First-principles data

When PtAu [P6̄m2] is calculated with SevenNet-l3i5 (machine-learned potential), the elastic-constant Debye temperature T_D is 198.2 K.

We ran GFN1-xTB (tight binding) on Ga6N5P [Cm] and found that its elastic-constant Debye temperature T_D is 409.6 K.

When Al₄PAs₃ [Pc] is calculated with MACE-MPA-0 (machine-learned potential), the elastic-constant Debye temperature T_D is 394.2 K.

When fcc nickel is calculated with r2SCAN, the elastic-constant Debye temperature T_D is 502.8 K. Experiment gives it a Debye temperature of 450 K (fcc).